{"formula": "Mg2MnS3", "sg": "I-4m2", "xc": "r²SCAN+rVV10", "remark": "doubtful: it includes the strain energy of another functional's geometry", "formation energy per atom [eV atom⁻¹]": -1.52}
{"formula": "AlCo2Si2", "sg": "P-3m1", "xc": "GGA-PBE", "remark": "doubtful: it includes the strain energy of another functional's geometry", "formation energy per atom [eV atom⁻¹]": -0.44}
{"formula": "MoWN2", "sg": "Pmm2", "xc": "LDA", "formation energy per atom [eV atom⁻¹]": -0.65}
{"formula": "TaScO4", "sg": "P-4m2", "xc": "GGA-PBE", "formation energy per atom [eV atom⁻¹]": -3.03}
{"formula": "NaAsSTe", "sg": "Pmm2", "xc": "LDA", "remark": "doubtful: it includes the strain energy of another functional's geometry", "formation energy per atom [eV atom⁻¹]": -0.35}
{"formula": "BiPTa2O4Se4", "sg": "Cm", "xc": "PW91", "remark": "doubtful: it includes the strain energy of another functional's geometry", "formation energy per atom [eV atom⁻¹]": -1.31}
{"formula": "Sn2CaBaO6", "sg": "Fm-3m", "xc": "GGA-PBE", "formation energy per atom [eV atom⁻¹]": -2.11}
{"formula": "Pb2InNbO6", "sg": "Amm2", "xc": "revPBE", "remark": "doubtful: it includes the strain energy of another functional's geometry", "formation energy per atom [eV atom⁻¹]": -1.63}
{"formula": "HgPbTe2", "sg": "R-3m", "xc": "GGA-PBE", "remark": "doubtful: it includes the strain energy of another functional's geometry", "formation energy per atom [eV atom⁻¹]": -0.16}
{"formula": "Re2NbZr", "sg": "C2/m", "xc": "GGA-PBE", "remark": "doubtful: it includes the strain energy of another functional's geometry", "formation energy per atom [eV atom⁻¹]": -0.07}
{"formula": "HgSnSeTe", "sg": "R3m", "xc": "PBE+D3(BJ)", "formation energy per atom [eV atom⁻¹]": -0.09}
{"formula": "GaInSc2N4", "sg": "Fmmm", "xc": "GGA-PBE", "formation energy per atom [eV atom⁻¹]": -0.81}
{"formula": "Ag3Nb", "sg": "Pm-3m", "xc": "GGA-PBE", "formation energy per atom [eV atom⁻¹]": 0.57}
{"formula": "Mn2SbBr", "sg": "R3m", "xc": "LDA", "formation energy per atom [eV atom⁻¹]": 0.04}
{"formula": "Ga7Ni2Ca3", "sg": "R-3m", "xc": "GGA-PBE", "formation energy per atom [eV atom⁻¹]": -0.43}
{"formula": "MgB2Ge2", "sg": "Pnnm", "xc": "MACE-MPA-0 (machine-learned potential)", "formation energy per atom [eV atom⁻¹]": 0.27}
{"formula": "Ca6Sb3Br2Cl", "sg": "P31m", "xc": "r²SCAN", "formation energy per atom [eV atom⁻¹]": -1.65}
{"formula": "B2NSb", "sg": "P-6m2", "xc": "PET-OMAD-S (machine-learned potential)", "remark": "doubtful: it includes the strain energy of another functional's geometry", "formation energy per atom [eV atom⁻¹]": 1.58}
{"formula": "Er2Mn12P7", "sg": "P-6", "xc": "GGA-PBE", "formation energy per atom [eV atom⁻¹]": -0.71}
{"formula": "AlB2N3", "sg": "P63/mmc", "xc": "rev-vdW-DF2", "formation energy per atom [eV atom⁻¹]": 0.08}
{"formula": "In6AlGaTe8", "sg": "Amm2", "xc": "GGA-PBE", "formation energy per atom [eV atom⁻¹]": -0.31}
{"formula": "YSc2N3", "sg": "P-3m1", "xc": "GGA-PBEsol", "formation energy per atom [eV atom⁻¹]": -1.95}
{"formula": "FeTiLa2O6", "sg": "P4/mmm", "xc": "GGA-PBE", "formation energy per atom [eV atom⁻¹]": -2.79}
{"formula": "ordered Ge0.5Si0.5O2", "sg": "I-4", "xc": "GGA-PBE", "formation energy per atom [eV atom⁻¹]": -2.18}
{"formula": "SnGaMn6C2", "sg": "P4/mmm", "xc": "SevenNet-0 (machine-learned potential)", "formation energy per atom [eV atom⁻¹]": -0.11}
{"formula": "TiHf2Sr3O9", "sg": "P4/mmm", "xc": "r²SCAN", "formation energy per atom [eV atom⁻¹]": -3.63}
{"formula": "Hf2MoNbN4", "sg": "P-6m2", "xc": "r²SCAN", "formation energy per atom [eV atom⁻¹]": -1.32}
{"formula": "ordered Si0.5Ge0.5", "sg": "P6_3/mmc", "xc": "optB88-vdW", "formation energy per atom [eV atom⁻¹]": 0.46}
{"formula": "Pd4Mn3O6F6", "sg": "I-43m", "xc": "PBE+U", "formation energy per atom [eV atom⁻¹]": -1.46}
{"formula": "MoNbO4", "sg": "Cmmm", "xc": "LDA", "remark": "doubtful: it includes the strain energy of another functional's geometry", "formation energy per atom [eV atom⁻¹]": -2.73}
{"formula": "Ti4Ta4CN7", "sg": "Amm2", "xc": "r²SCAN+rVV10", "remark": "doubtful: it includes the strain energy of another functional's geometry", "formation energy per atom [eV atom⁻¹]": -1.50}
{"formula": "Ga2Pd2Sm", "sg": "I4/mmm", "xc": "SevenNet-0 (machine-learned potential)", "formation energy per atom [eV atom⁻¹]": -0.78}